Relaxed structures from a DFT study of interstitial O near the interface of orthorhombic Hf0.5Zr0.5O2(100) on amorphous Al2O3

They can include metastable forms and reference structures, such as a clean host or a free molecule. Learned potentials proposed many of the starting structures, and made any amorphous part.

A periodic cell (Al54Hf25O182Zr25), relaxed in r2SCAN:
286
Lattice="11.3069 0 0 0.0483 11.343 0 0 0 24.4208" pbc="T T T"
O 7.11 3.953 0.022
O 6.2 1.592 0.081
O 3.613 8.182 0.114
O 7.509 8.705 0.128
O 4.48 10.779 0.098
O 1.378 3.407 0.157
O 4.693 4.481 0.22
O 8.616 6.125 0.164
O 10.073 10.082 0.38
O 9.002 2.184 0.516
O 11.126 6.451 0.517
O 1.81 10.986 0.522
Zr 6.427 11.091 0.927
Zr 4.139 6.388 1.048
Zr 1.909 1.65 1.129
Zr 8.859 4.256 1.141
Zr 11.096 8.322 1.225
Hf 1.072 5.071 1.411
Hf 9.874 0.621 1.543
Hf 5.543 3.043 1.452
Hf 7.543 7.222 1.507
Hf 3.251 9.736 1.46
O 3.786 1.828 1.795
O 8.166 10.953 1.967
O 10.646 4.051 2.071
O 1.545 8.601 2.062
O 5.921 6.181 2.233
O 9.438 7.93 2.425
O 0.41 1.149 2.494
O 2.79 5.651 2.526
O 5.091 10.218 2.47
O 7.306 3.421 2.558
O 6.066 1.225 2.7
O 3.864 8.008 2.734
O 1.629 3.406 2.778
O 8.362 5.68 2.803
O 10.579 10.277 2.853
O 0.366 6.415 3.105
O 7.095 8.544 3.123
O 2.642 10.951 3.118
O 9.39 1.762 3.226
O 4.874 3.947 3.213
Zr 4.348 0.659 3.715
Zr 8.804 9.677 3.707
Zr 11.137 2.913 3.777
Zr 2.106 7.445 3.785
Zr 6.584 5.146 3.868
Hf 7.553 1.86 4.074
Hf 3.067 4.104 4.105
Hf 9.87 6.394 4.077
Hf 5.322 8.674 4.086
Hf 0.798 10.922 4.089
O 3.167 2.039 4.616
O 0.935 8.884 4.643
O 7.701 11.128 4.627
O 9.986 4.358 4.659
O 5.439 6.633 4.706
O 0.141 1.302 5.134
O 2.409 5.842 5.133
O 9.205 8.122 5.106
O 4.684 10.413 5.12
O 6.936 3.555 5.198
O 5.799 1.329 5.378
O 1.304 3.576 5.4
O 8.084 5.868 5.405
O 3.547 8.149 5.373
O 10.349 10.399 5.418
O 8.828 2.043 5.838
O 4.345 4.311 5.84
O 11.115 6.588 5.817
O 6.606 8.868 5.837
O 2.078 11.109 5.83
Zr 1.953 1.82 6.403
Zr 8.745 4.11 6.422
Zr 4.222 6.386 6.406
Zr 10.998 8.659 6.392
Zr 6.508 10.929 6.392
Hf 9.991 0.647 6.717
Hf 0.955 5.164 6.725
Hf 7.748 7.448 6.746
Hf 3.247 9.727 6.721
Hf 5.498 2.906 6.752
O 3.791 1.745 7.282
O 10.581 3.982 7.287
O 6.076 6.286 7.281
O 1.533 8.601 7.274
O 8.319 10.849 7.314
O 0.465 1.137 7.745
O 2.724 5.686 7.724
O 7.27 3.435 7.798
O 9.51 7.991 7.796
O 5.033 10.234 7.792
O 1.612 3.42 8.049
O 8.44 5.707 8.02
O 3.902 7.98 7.978
O 10.671 10.241 8.001
O 6.148 1.178 8.056
O 9.406 1.759 8.5
O 4.901 4.027 8.491
O 0.346 6.293 8.451
O 7.142 8.575 8.54
O 2.689 10.823 8.498
Zr 6.625 5.179 9.049
Zr 2.085 7.421 9.006
Zr 4.383 0.634 9.058
Zr 11.125 2.882 9.06
Zr 8.892 9.757 9.066
Hf 0.83 10.854 9.301
Hf 7.611 1.866 9.425
Hf 3.086 4.075 9.367
Hf 9.876 6.42 9.381
Hf 5.298 8.67 9.35
O 5.404 6.647 9.845
O 3.193 2.019 9.912
O 0.836 8.83 9.871
O 10.059 4.369 9.956
O 7.677 11.141 10.003
O 0.209 1.22 10.335
O 2.413 5.778 10.261
O 6.991 3.587 10.395
O 9.204 8.151 10.474
O 4.787 10.435 10.508
O 8.096 5.844 10.585
O 3.359 8.156 10.568
O 10.308 10.468 10.618
O 1.339 3.514 10.737
O 5.734 1.426 10.766
O 8.875 2.012 11.165
O 4.363 4.343 11.169
O 11.105 6.623 11.197
O 6.622 8.859 11.199
O 2.147 10.938 11.172
Zr 1.922 1.587 11.546
Zr 4.215 6.427 11.607
Zr 8.712 4.13 11.688
Zr 11.071 8.783 11.661
Zr 6.57 11.09 11.808
Hf 0.901 5.117 11.907
O 5.402 8.551 11.943
Hf 7.969 7.291 12.054
Hf 3.48 9.609 12.085
Hf 10.052 0.63 12.199
Hf 5.412 2.964 12.172
O 6.066 6.382 12.472
O 10.557 4.094 12.601
O 3.521 2.006 12.712
O 2.471 5.966 12.744
O 8.482 10.676 12.7
O 1.544 8.548 12.771
O 0.441 1.631 12.968
O 7.127 3.665 13.001
O 9.69 8.113 13.141
O 11.159 10.373 13.102
O 6.585 1.286 13.223
O 8.59 5.736 13.188
O 3.907 7.788 13.423
O 5.402 10.486 13.509
O 9.418 1.994 13.831
O 7.368 8.252 13.793
Al 10.987 2.983 13.942
O 1.433 3.877 13.912
Al 5.698 7.613 13.932
O 2.92 10.422 13.885
Al 2.167 7.184 14.047
O 4.466 3.799 14.123
Al 8.661 9.501 14.092
Al 2.95 2.877 14.171
Al 1.244 9.904 14.186
Al 7.776 2.556 14.253
O 0.343 6.361 14.431
Al 7.736 5.584 14.746
Al 10.169 7.303 14.724
Al 6.323 0.276 14.758
O 5.997 6.031 14.912
Al 4.281 10.019 15.043
Al 4.505 5.135 15.232
O 1.625 8.417 15.281
O 7.78 10.544 15.26
O 8.1 3.997 15.393
Al 0.997 4.962 15.39
O 2.812 5.835 15.355
O 5.308 8.523 15.45
O 10.044 9.011 15.399
O 6.954 1.738 15.546
O 2.399 2.031 15.508
O 10.83 3.86 15.572
O 0.789 10.951 15.63
O 8.918 6.542 15.738
O 5.031 0.036 15.917
Al 1.685 0.873 16.505
O 3.251 9.946 16.531
Al 9.368 3.929 16.636
Al 11.018 9.936 16.577
Al 2.236 8.636 16.948
O 4.448 4.833 16.976
Al 6.128 8.133 16.987
Al 8.202 10.299 16.956
Al 7.316 1.955 17.204
O 1.189 5.226 17.209
O 9.08 2.287 17.283
O 7.868 8.608 17.307
O 9.823 10.877 17.442
Al 2.942 5.655 17.485
O 6.638 6.449 17.468
Al 4.349 11.006 17.525
O 0.483 1.384 17.731
Al 8.556 6.853 17.654
O 7.316 0.268 17.801
O 3.114 7.376 17.772
O 0.73 9.15 17.802
O 2.798 0.638 17.878
Al 5.952 4.834 17.927
O 5.35 9.395 17.92
O 6.46 3.187 17.983
O 8.978 5.042 17.97
Al 10.128 1.18 18.188
O 10.33 7.13 18.247
Al 0.221 5.837 18.583
O 5.054 0.238 19.059
Al 1.639 1.086 19.176
O 3.109 5.343 19.305
Al 0.043 8.322 19.296
Al 6.907 0.076 19.501
O 1.217 6.987 19.482
Al 4.998 9.229 19.607
O 1.661 2.841 19.744
O 5.844 4.943 19.687
O 7.984 6.795 19.722
O 10.187 2.076 19.767
O 10.845 4.72 19.763
Al 3.062 7.243 19.762
O 3.214 9.206 19.833
Al 9.034 5.122 19.947
O 4.982 7.488 19.887
O 0.523 11.175 19.965
O 8.752 0.139 20.082
O 9.832 8.886 20.136
Al 3.045 3.874 20.24
O 4.436 2.819 20.304
O 8.122 3.68 20.318
Al 6.302 6.465 20.338
O 6.797 1.607 20.39
Al 0.062 3.184 20.402
Al 6.268 3.36 20.424
O 6.428 9.979 20.374
O 2.743 0.551 20.532
Al 4.429 1.07 20.462
Al 8.591 1.949 20.645
Al 2.049 10.237 20.745
Al 10.247 10.578 20.662
O 0.825 8.931 20.971
Al 8.903 7.684 21.138
O 9.32 5.981 21.566
O 3.036 7.169 21.809
O 2.511 4.287 21.936
O 4.996 0.293 21.98
O 0.194 2.754 22.117
O 6.417 6.261 22.079
O 7.754 8.697 22.057
Al 6.317 10.295 22.113
O 6.193 3.526 22.253
O 8.719 2.061 22.419
O 0.467 6.346 22.444
Al 0.276 8.106 22.411
O 2.777 10.092 22.421
O 10.302 10.557 22.415
Al 2.127 5.895 22.64
O 5.296 8.896 22.576
Al 3.591 8.55 22.803
Al 1.774 2.975 22.907
O 9.874 7.978 22.914
Al 3.629 0.137 23.111
Al 6.59 7.779 23.118
Al 7.237 2.497 23.343
Al 10.056 6.001 23.287
O 2.721 1.601 23.39
Al 10.17 2.468 23.427
Al 6.042 4.981 23.387
Al 8.851 9.579 23.405
O 7.436 10.874 23.383
O 10.031 4.228 23.776
O 0.817 8.934 23.835
Al 0.248 10.676 23.818
O 11.145 1.095 24.228
O 5.918 6.682 24.337
O 2.416 5.833 24.372

A periodic cell (Al54Hf25O182Zr25, charge +1, net moment 1 μB), relaxed in r2SCAN:
286
Lattice="11.3069 0 0 0.0483 11.343 0 0 0 24.4208" pbc="T T T"
O 7.112 3.956 0.028
O 6.207 1.59 0.085
O 3.615 8.186 0.109
O 7.497 8.721 0.13
O 4.487 10.778 0.095
O 1.387 3.412 0.166
O 4.695 4.482 0.221
O 8.616 6.133 0.16
O 10.072 10.092 0.374
O 9.003 2.187 0.508
O 11.128 6.459 0.518
O 1.814 10.989 0.521
Zr 6.432 11.084 0.922
Zr 4.14 6.389 1.043
Zr 1.913 1.651 1.131
Zr 8.863 4.262 1.137
Zr 11.096 8.334 1.219
Hf 5.546 3.04 1.449
Hf 1.072 5.075 1.408
Hf 9.876 0.626 1.538
Hf 7.542 7.225 1.502
Hf 3.252 9.735 1.456
O 3.79 1.824 1.803
O 8.171 10.954 1.97
O 10.647 4.051 2.073
O 1.547 8.598 2.059
O 5.923 6.183 2.233
O 9.44 7.931 2.421
O 0.411 1.147 2.493
O 2.792 5.648 2.523
O 5.093 10.215 2.47
O 7.309 3.418 2.559
O 6.07 1.221 2.701
O 3.866 8.005 2.732
O 1.631 3.402 2.781
O 8.365 5.681 2.8
O 10.587 10.271 2.844
O 0.37 6.408 3.11
O 7.098 8.543 3.124
O 2.645 10.947 3.12
O 9.393 1.76 3.227
O 4.878 3.944 3.215
Zr 4.352 0.653 3.708
Zr 8.809 9.675 3.697
Zr 11.139 2.91 3.773
Zr 2.109 7.439 3.778
Zr 6.589 5.139 3.859
Hf 7.555 1.856 4.069
Hf 3.07 4.097 4.099
Hf 9.873 6.389 4.07
Hf 5.324 8.667 4.08
Hf 0.802 10.918 4.08
O 3.174 2.032 4.624
O 0.938 8.879 4.641
O 7.704 11.122 4.63
O 9.991 4.355 4.664
O 5.443 6.625 4.707
O 0.148 1.296 5.135
O 2.413 5.834 5.13
O 9.209 8.116 5.103
O 4.688 10.405 5.122
O 6.937 3.548 5.197
O 5.801 1.321 5.38
O 1.306 3.568 5.402
O 8.085 5.86 5.404
O 3.548 8.141 5.372
O 10.348 10.396 5.41
O 8.833 2.039 5.839
O 4.344 4.299 5.847
O 11.118 6.583 5.82
O 6.609 8.859 5.84
O 2.08 11.1 5.836
Zr 1.959 1.811 6.396
Zr 8.746 4.103 6.414
Zr 4.224 6.374 6.396
Zr 11.001 8.654 6.376
Zr 6.513 10.919 6.384
Hf 9.998 0.642 6.705
Hf 5.5 2.893 6.748
Hf 0.957 5.156 6.713
Hf 7.756 7.44 6.735
Hf 3.256 9.72 6.711
O 3.793 1.729 7.303
O 10.582 3.98 7.296
O 6.077 6.286 7.287
O 1.538 8.592 7.272
O 8.326 10.843 7.316
O 0.469 1.13 7.748
O 2.722 5.677 7.72
O 7.268 3.424 7.794
O 9.518 7.983 7.795
O 5.04 10.217 7.798
O 1.616 3.407 8.049
O 8.445 5.696 8.021
O 3.905 7.966 7.977
O 10.683 10.232 7.992
O 6.148 1.161 8.058
O 9.41 1.752 8.503
O 4.901 4.015 8.498
O 0.355 6.283 8.461
O 7.158 8.556 8.542
O 2.7 10.806 8.51
Zr 6.623 5.178 9.041
Zr 2.083 7.423 8.982
Zr 8.905 9.754 9.05
Zr 4.386 0.609 9.059
Zr 11.123 2.877 9.053
Hf 3.086 4.051 9.35
Hf 5.314 8.631 9.331
Hf 0.832 10.852 9.29
Hf 7.61 1.859 9.41
Hf 9.88 6.411 9.368
O 3.203 2.008 9.93
O 5.38 6.612 9.859
O 0.852 8.828 9.87
O 10.06 4.365 9.976
O 7.683 11.124 10.002
O 0.216 1.212 10.335
O 2.434 5.773 10.252
O 6.995 3.583 10.379
O 9.248 8.158 10.473
O 4.828 10.371 10.534
O 8.089 5.866 10.594
O 3.361 8.151 10.58
O 10.322 10.467 10.613
O 1.333 3.51 10.734
O 5.729 1.404 10.761
O 8.86 2.001 11.168
O 4.355 4.336 11.2
O 11.091 6.616 11.209
O 6.684 8.798 11.185
O 2.17 10.924 11.191
Zr 1.916 1.575 11.546
Zr 4.072 6.396 11.565
Zr 8.674 4.121 11.672
Zr 11.109 8.79 11.656
Zr 6.586 11.074 11.792
Hf 0.84 5.08 11.916
O 5.503 8.405 11.913
Hf 8.088 7.33 12.058
Hf 3.5 9.609 12.115
Hf 10.051 0.627 12.191
Hf 5.373 2.914 12.183
O 6.053 6.472 12.468
O 10.507 4.094 12.632
O 3.5 1.982 12.741
O 2.404 5.977 12.734
O 8.489 10.661 12.699
O 1.557 8.551 12.784
O 0.428 1.637 12.964
O 7.087 3.631 12.993
O 11.163 10.375 13.101
O 6.537 1.238 13.225
O 8.508 5.719 13.175
O 9.733 8.1 13.162
O 3.921 7.764 13.399
O 5.353 10.389 13.434
O 9.402 1.977 13.837
O 7.392 8.256 13.787
O 1.407 3.887 13.892
O 2.909 10.425 13.899
Al 10.966 2.97 13.957
Al 5.708 7.654 13.962
O 4.441 3.798 14.118
Al 2.146 7.18 14.063
Al 8.675 9.512 14.107
Al 2.92 2.885 14.178
Al 1.235 9.916 14.2
Al 7.776 2.568 14.264
O 0.34 6.36 14.462
Al 6.322 0.271 14.766
Al 7.756 5.597 14.784
O 5.995 6.016 14.836
Al 10.205 7.336 14.776
Al 4.253 10.009 15.055
Al 4.492 5.137 15.221
O 2.808 5.841 15.331
O 1.615 8.425 15.29
O 7.759 10.534 15.259
O 8.114 3.999 15.401
Al 0.991 4.948 15.402
O 10.047 9.041 15.406
O 6.948 1.74 15.539
O 2.336 2.094 15.535
O 5.301 8.523 15.467
O 10.83 3.84 15.588
O 0.785 10.973 15.632
O 8.93 6.564 15.739
O 5.004 0.039 15.882
Al 1.641 0.914 16.523
O 3.246 9.944 16.545
Al 11.017 9.969 16.593
Al 9.376 3.899 16.666
O 4.447 4.85 16.963
Al 6.119 8.139 17.015
Al 2.227 8.642 16.962
Al 8.188 10.294 16.961
Al 7.308 1.954 17.202
O 1.196 5.232 17.21
O 9.066 2.27 17.326
O 7.858 8.605 17.314
O 6.638 6.437 17.425
O 9.8 10.873 17.443
Al 2.945 5.661 17.501
Al 4.333 11.026 17.523
Al 8.559 6.858 17.668
O 7.277 0.263 17.775
O 0.439 1.369 17.762
O 3.123 7.383 17.766
O 0.726 9.169 17.808
O 2.782 0.663 17.868
Al 5.946 4.833 17.924
O 5.35 9.42 17.921
O 6.445 3.188 17.965
O 8.989 5.046 17.969
O 10.334 7.145 18.239
Al 10.083 1.145 18.279
Al 0.226 5.854 18.581
O 5.042 0.255 19.059
Al 1.624 1.103 19.181
O 3.119 5.357 19.311
Al 0.041 8.335 19.297
Al 6.899 0.101 19.482
O 1.226 7.007 19.47
Al 5.006 9.252 19.611
O 1.672 2.863 19.741
O 5.843 4.949 19.682
O 7.984 6.801 19.707
O 10.206 2.133 19.802
O 10.855 4.754 19.774
Al 3.069 7.259 19.767
O 3.22 9.219 19.836
O 4.998 7.505 19.872
O 8.811 0.192 19.971
Al 9.041 5.135 19.95
O 0.517 11.185 19.969
O 9.824 8.898 20.132
Al 3.057 3.886 20.244
O 4.445 2.827 20.311
O 8.113 3.705 20.317
Al 6.303 6.468 20.339
O 6.821 1.616 20.388
Al 0.087 3.226 20.422
Al 6.27 3.368 20.437
O 6.449 10.005 20.368
O 2.731 0.564 20.531
Al 4.413 1.08 20.465
Al 8.607 1.989 20.642
Al 2.047 10.248 20.745
Al 10.251 10.585 20.657
O 0.819 8.942 20.969
Al 8.901 7.695 21.137
O 9.314 5.994 21.567
O 3.037 7.181 21.8
O 2.524 4.3 21.938
O 4.992 0.3 21.975
O 0.215 2.778 22.131
O 6.412 6.265 22.078
O 7.749 8.7 22.056
Al 6.314 10.308 22.109
O 6.203 3.525 22.261
O 8.731 2.068 22.414
O 0.467 6.353 22.44
Al 0.275 8.113 22.409
O 2.774 10.103 22.42
O 10.284 10.573 22.407
Al 2.129 5.907 22.637
O 5.293 8.904 22.56
Al 3.589 8.561 22.799
Al 1.794 2.99 22.917
O 9.873 7.989 22.913
Al 3.631 0.142 23.115
Al 6.583 7.786 23.114
Al 10.055 6.011 23.287
O 2.734 1.611 23.399
Al 7.253 2.496 23.353
Al 10.183 2.478 23.423
Al 6.045 4.982 23.389
Al 8.848 9.588 23.401
O 7.437 10.884 23.374
O 10.033 4.237 23.777
O 0.816 8.946 23.829
Al 0.246 10.686 23.811
O 11.152 1.101 24.226
O 5.92 6.687 24.336
O 2.416 5.84 24.37

A periodic cell (Al54Hf25O182Zr25, charge +2), relaxed in r2SCAN:
286
Lattice="11.3069 0 0 0.0483 11.343 0 0 0 24.4208" pbc="T T T"
O 7.105 3.969 0.02
O 6.193 1.601 0.078
O 3.611 8.179 0.113
O 7.522 8.699 0.118
O 4.481 10.777 0.097
O 1.377 3.408 0.159
O 4.686 4.492 0.209
O 8.638 6.129 0.173
O 10.072 10.084 0.375
O 8.984 2.181 0.504
O 11.126 6.461 0.494
O 1.807 10.982 0.516
Zr 6.422 11.102 0.935
Zr 1.907 1.647 1.129
Zr 4.141 6.397 1.055
Zr 8.855 4.243 1.152
Zr 11.092 8.355 1.246
Hf 1.072 5.063 1.419
Hf 9.87 0.623 1.539
Hf 5.532 3.042 1.453
Hf 7.54 7.23 1.516
Hf 3.254 9.738 1.46
O 3.784 1.832 1.797
O 8.168 10.95 1.967
O 10.643 4.054 2.07
O 1.549 8.605 2.062
O 5.916 6.19 2.235
O 9.436 7.925 2.422
O 0.406 1.146 2.493
O 2.789 5.649 2.522
O 5.093 10.218 2.471
O 7.3 3.419 2.554
O 6.064 1.226 2.695
O 3.864 8.007 2.734
O 1.625 3.406 2.778
O 8.358 5.68 2.799
O 10.588 10.259 2.838
O 0.362 6.42 3.091
O 7.097 8.545 3.123
O 2.643 10.955 3.113
O 9.388 1.765 3.218
O 4.872 3.951 3.211
Zr 4.348 0.655 3.715
Zr 8.807 9.677 3.706
Zr 11.136 2.908 3.779
Zr 2.107 7.441 3.784
Zr 6.583 5.141 3.867
Hf 7.552 1.858 4.072
Hf 3.066 4.098 4.104
Hf 9.87 6.388 4.075
Hf 5.323 8.67 4.088
Hf 0.8 10.92 4.083
O 3.17 2.037 4.62
O 0.94 8.882 4.641
O 7.702 11.126 4.625
O 9.987 4.356 4.659
O 5.445 6.629 4.71
O 0.143 1.298 5.133
O 2.409 5.837 5.129
O 9.207 8.116 5.103
O 4.684 10.408 5.119
O 6.935 3.551 5.195
O 5.799 1.325 5.376
O 1.302 3.571 5.4
O 8.083 5.862 5.406
O 3.549 8.142 5.373
O 10.346 10.397 5.405
O 8.832 2.041 5.833
O 4.346 4.306 5.841
O 11.12 6.586 5.812
O 6.61 8.865 5.84
O 2.078 11.105 5.829
Zr 1.955 1.816 6.4
Zr 8.744 4.104 6.418
Zr 4.221 6.376 6.4
Zr 11 8.656 6.38
Zr 6.511 10.925 6.386
Hf 9.994 0.643 6.707
Hf 5.497 2.899 6.75
Hf 0.955 5.161 6.718
Hf 7.755 7.442 6.74
Hf 3.246 9.723 6.711
O 3.791 1.737 7.296
O 10.58 3.987 7.292
O 6.071 6.3 7.295
O 1.536 8.591 7.272
O 8.325 10.846 7.314
O 0.467 1.133 7.746
O 2.722 5.679 7.722
O 7.267 3.428 7.793
O 9.517 7.986 7.795
O 5.035 10.222 7.788
O 1.614 3.412 8.046
O 8.439 5.701 8.022
O 3.898 7.969 7.981
O 10.683 10.234 7.992
O 6.145 1.166 8.056
O 9.409 1.757 8.497
O 4.9 4.029 8.494
O 0.355 6.291 8.459
O 2.697 10.812 8.505
O 7.159 8.567 8.554
Zr 6.623 5.184 9.048
Zr 2.084 7.423 8.994
Zr 4.38 0.617 9.056
Zr 11.123 2.88 9.052
Zr 8.907 9.755 9.053
Hf 5.307 8.649 9.315
Hf 0.831 10.858 9.292
Hf 7.609 1.866 9.405
Hf 3.084 4.061 9.35
Hf 9.878 6.412 9.372
O 3.2 2.014 9.922
O 5.408 6.639 9.881
O 0.866 8.834 9.879
O 10.058 4.365 9.97
O 7.682 11.131 9.998
O 0.211 1.218 10.335
O 2.436 5.781 10.258
O 6.993 3.586 10.38
O 9.235 8.156 10.477
O 4.823 10.385 10.521
O 8.093 5.859 10.596
O 3.404 8.15 10.593
O 10.321 10.467 10.613
O 1.334 3.517 10.733
O 5.733 1.414 10.76
O 8.857 1.999 11.166
O 4.355 4.338 11.187
O 11.098 6.621 11.202
O 6.656 8.818 11.215
O 2.166 10.936 11.184
Zr 1.916 1.588 11.544
Zr 4.105 6.392 11.593
Zr 8.683 4.116 11.672
Zr 11.098 8.789 11.656
Zr 6.59 11.095 11.78
Hf 0.853 5.093 11.914
O 5.528 8.531 12.04
Hf 8.062 7.315 12.062
Hf 3.482 9.618 12.103
Hf 10.051 0.629 12.191
Hf 5.381 2.931 12.177
O 6.04 6.463 12.474
O 10.52 4.096 12.622
O 3.507 1.99 12.729
O 2.42 5.973 12.744
O 8.483 10.664 12.697
O 1.557 8.556 12.778
O 0.429 1.635 12.966
O 7.099 3.631 12.992
O 11.155 10.374 13.106
O 6.541 1.244 13.233
O 8.53 5.716 13.176
O 9.732 8.099 13.159
O 3.914 7.776 13.417
O 5.34 10.435 13.438
O 9.402 1.985 13.837
O 7.411 8.239 13.813
O 1.416 3.882 13.898
Al 5.715 7.651 13.942
O 2.907 10.426 13.901
Al 10.97 2.974 13.951
O 4.452 3.808 14.106
Al 2.155 7.187 14.061
Al 8.683 9.511 14.104
Al 2.934 2.887 14.169
Al 1.232 9.918 14.197
Al 7.774 2.571 14.267
O 0.35 6.361 14.454
Al 6.333 0.278 14.777
Al 7.761 5.605 14.772
Al 10.211 7.335 14.766
O 6.003 6.025 14.856
Al 4.25 10.004 15.055
Al 4.498 5.136 15.218
O 2.815 5.839 15.347
O 1.611 8.426 15.289
O 7.774 10.544 15.262
O 8.099 4.008 15.4
Al 0.997 4.95 15.396
O 10.05 9.039 15.412
O 2.38 2.083 15.53
O 5.316 8.534 15.453
O 6.94 1.753 15.552
O 10.829 3.851 15.579
O 0.792 10.973 15.636
O 8.946 6.552 15.743
O 5.014 0.028 15.888
Al 1.671 0.907 16.51
O 3.25 9.935 16.547
Al 9.373 3.92 16.643
Al 11.027 9.964 16.593
O 4.464 4.839 16.96
Al 6.134 8.15 16.996
Al 2.228 8.633 16.96
Al 8.207 10.301 16.962
Al 7.316 1.953 17.212
O 1.2 5.22 17.209
O 9.074 2.286 17.292
O 7.874 8.609 17.312
O 6.645 6.446 17.42
Al 2.952 5.65 17.485
O 9.819 10.886 17.451
Al 4.341 11.013 17.524
O 0.473 1.394 17.742
Al 8.572 6.861 17.65
O 7.303 0.265 17.793
O 3.116 7.372 17.771
O 0.726 9.154 17.809
O 2.794 0.649 17.869
Al 5.957 4.838 17.922
O 5.354 9.409 17.922
O 6.466 3.187 18.006
O 8.963 5.04 17.969
Al 10.12 1.181 18.208
O 10.339 7.118 18.249
Al 0.243 5.835 18.584
O 5.051 0.25 19.055
Al 1.636 1.09 19.176
O 3.117 5.341 19.302
Al 0.044 8.322 19.296
Al 6.904 0.081 19.497
O 1.225 6.99 19.487
Al 4.996 9.234 19.609
O 1.661 2.845 19.745
O 5.848 4.951 19.68
O 7.982 6.793 19.715
O 10.177 2.094 19.774
O 10.848 4.724 19.757
Al 3.069 7.243 19.763
O 3.214 9.205 19.834
Al 9.043 5.128 19.915
O 4.989 7.49 19.877
O 0.517 11.18 19.963
O 8.757 0.145 20.065
O 9.829 8.888 20.124
Al 3.043 3.875 20.24
O 4.437 2.822 20.308
O 8.119 3.693 20.32
Al 6.303 6.468 20.344
O 6.804 1.614 20.382
Al 0.065 3.189 20.407
Al 6.255 3.358 20.413
O 6.422 9.99 20.377
O 2.738 0.55 20.529
Al 4.42 1.071 20.463
Al 8.591 1.942 20.649
Al 2.046 10.239 20.743
Al 10.246 10.578 20.656
O 0.819 8.932 20.966
Al 8.901 7.698 21.131
O 9.327 5.977 21.551
O 3.034 7.169 21.806
O 2.51 4.289 21.935
O 4.99 0.299 21.98
O 7.749 8.705 22.047
O 0.195 2.76 22.119
O 6.433 6.265 22.081
Al 6.306 10.305 22.118
O 6.21 3.533 22.244
O 8.721 2.068 22.414
O 0.455 6.345 22.44
Al 0.268 8.113 22.406
O 2.769 10.091 22.421
O 10.299 10.555 22.41
Al 2.126 5.894 22.633
O 5.293 8.897 22.574
Al 3.589 8.551 22.801
Al 1.775 2.977 22.909
O 9.863 7.974 22.889
Al 3.623 0.137 23.114
Al 6.591 7.788 23.119
Al 10.057 5.998 23.296
O 2.719 1.602 23.394
Al 7.25 2.501 23.357
Al 10.174 2.471 23.423
Al 6.04 4.989 23.385
Al 8.847 9.586 23.401
O 7.432 10.877 23.387
O 10.023 4.227 23.777
O 0.803 8.93 23.836
Al 0.249 10.682 23.812
O 11.14 1.098 24.228
O 5.929 6.683 24.338
O 2.403 5.837 24.372
